Computed values

Crystal, Case, Functional, Remark, QCC C_Q for In-115 [MHz]
In₂O₃ in the amorphous phase, "In atom (bonded to 5 O and 1 H; to 5 O without the defect; 2.21 Å from the defect) at an O vacancy holding one H (charge +1; as H on metal; the missing O was bonded to 4 In; nearest metals In at 2.0 Å, In at 2.5 Å, In at 2.6 Å, In at 3.0 Å and In at 3.7 Å)", HSE06 on r2SCAN geometries, "such values missed their lab check, which had only other elements; a learned potential made the glass", 334